Simulation summary

Compound & Symmetry & System & Functional & Remark & Result \\
\hline
Rb2CrO4 & Pnma & electrons & r2SCAN + spin-orbit coupling & The electrons are so heavy that they may hop rather than move in bands, which the calculation assumes & highest power factor over relaxation time (300 K) 6.8 ×10¹⁰ W/(m K² s); highest power factor over relaxation time (600 K) 6.1 ×10¹⁰ W/(m K² s); highest power factor over relaxation time (900 K) 5.0 ×10¹⁰ W/(m K² s) \\
Zn2Sn2AsP3 & C2 & electrons & r2SCAN + spin-orbit coupling & - & highest power factor over relaxation time (with a coefficient of at least 100 microvolt per K, 300 K) 1.1 ×10¹⁰ W/(m K² s); highest power factor over relaxation time (with a coefficient of at least 100 microvolt per K, 600 K) 51 ×10¹⁰ W/(m K² s) \\
Ag$_2$In$_2$SeS$_3$ & C2 & free holes & HSE06 + spin-orbit coupling & - & highest power factor over relaxation time (with a coefficient of at least 100 microvolt per K, 300 K) 8.5 ×10¹⁰ W/(m K² s) \\
BiAl₂S₄ & P4/nnc, #126 & holes & r2SCAN + spin-orbit coupling & - & highest power factor over relaxation time (300 K) 10 ×10¹⁰ W/(m K² s); highest power factor over relaxation time (600 K) 15 ×10¹⁰ W/(m K² s); highest power factor over relaxation time (900 K) 16 ×10¹⁰ W/(m K² s) \\
BaSnGe$_3$O$_9$ & P-6c2 & mobile electrons & HSE06 + spin-orbit coupling & - & highest power factor over relaxation time (300 K) 2.6 ×10¹⁰ W/(m K² s); highest power factor over relaxation time (600 K) 7.0 ×10¹⁰ W/(m K² s); highest power factor over relaxation time (900 K) 13 ×10¹⁰ W/(m K² s) \\
K$_2$SnAs$_2$S$_6$ & P-3 & free holes & r2SCAN + spin-orbit coupling & - & highest power factor over relaxation time (300 K) 19 ×10¹⁰ W/(m K² s); highest power factor over relaxation time (600 K) 31 ×10¹⁰ W/(m K² s); highest power factor over relaxation time (900 K) 38 ×10¹⁰ W/(m K² s) \\
Sr$_3$Si$_2$P$_4$ & C2/c & free holes & r2SCAN + spin-orbit coupling & The undoped crystal's own electrons and holes change the coefficient by 10 μV/K or more up to 10¹⁸ per cm³ at 900 K, and the second set's often at heavier doping and lower temperature too. Those values hang on the gap, and on giving electrons and holes the same relaxation time. r2SCAN usually makes a gap too narrow. HSE06 gives these bands a gap of 1.56 eV & highest power factor over relaxation time (300 K) 9.3 ×10¹⁰ W/(m K² s); highest power factor over relaxation time (600 K) 17 ×10¹⁰ W/(m K² s); highest power factor over relaxation time (900 K) 23 ×10¹⁰ W/(m K² s) \\
NaBa$_3$TaO$_6$ & R-3c & mobile electrons & r2SCAN + spin-orbit coupling & - & highest power factor over relaxation time (300 K) 14 ×10¹⁰ W/(m K² s); highest power factor over relaxation time (600 K) 27 ×10¹⁰ W/(m K² s); highest power factor over relaxation time (900 K) 32 ×10¹⁰ W/(m K² s) \\
MgSn(BO$_3$)$_2$ & R-3 & free holes & r2SCAN + spin-orbit coupling & - & highest power factor over relaxation time (300 K) 40 ×10¹⁰ W/(m K² s); highest power factor over relaxation time (600 K) 57 ×10¹⁰ W/(m K² s); highest power factor over relaxation time (900 K) 61 ×10¹⁰ W/(m K² s) \\
LaMoN$_3$ & C2/c & free holes & r2SCAN + spin-orbit coupling & - & highest power factor over relaxation time (300 K) 16 ×10¹⁰ W/(m K² s); highest power factor over relaxation time (600 K) 26 ×10¹⁰ W/(m K² s); highest power factor over relaxation time (900 K) 28 ×10¹⁰ W/(m K² s) \\
HoCuPb & P63mc & electrons & r2SCAN + spin-orbit coupling & The undoped crystal's own electrons and holes change the coefficient by 10 μV/K or more up to 10²¹ per cm³ at 300 K, up to 10²¹ at 600 K and up to 10²¹ at 900 K, and the second set's often at heavier doping and lower temperature too. Those values hang on the overlap, and on giving electrons and holes the same relaxation time. r2SCAN can close a real gap. In the DFT code and without spin-orbit coupling, HSE06 gives these bands no gap & highest power factor over relaxation time (300 K) 2.0 ×10¹⁰ W/(m K² s); highest power factor over relaxation time (600 K) 8.0 ×10¹⁰ W/(m K² s); highest power factor over relaxation time (900 K) 16 ×10¹⁰ W/(m K² s) \\
Ag2MgGeS4 & Pmn21 & electrons & r2SCAN + spin-orbit coupling & - & highest power factor over relaxation time (300 K) 1.9 ×10¹⁰ W/(m K² s); highest power factor over relaxation time (600 K) 6.9 ×10¹⁰ W/(m K² s); highest power factor over relaxation time (900 K) 16 ×10¹⁰ W/(m K² s) \\